Calculated properties

| Formula | Space group | Functional | Result |
|---|---|---|---|
| monoclinic C8H5CoKO5 | No. 15 | r2SCAN+rVV10 | electron mass within layers 19 m_e; electron density of states mass 7.1 m_e; effective density of conduction states at 300 K 4.8e+20 per cm³; distance to the next conduction band of its spin 0.00 eV; distance to the conduction bottom of the other spin 0.03 eV; hole mass 8.7 m_e |
| monoclinic AlCl4 | No. 12 | r2SCAN+rVV10 | electron mass within layers 1.1 m_e; electron density of states mass 6.1 m_e; effective density of conduction states at 300 K 3.8e+20 per cm³; distance to the next conduction band 2.67 eV; hole mass 10 m_e; hole mass within layers 16 m_e |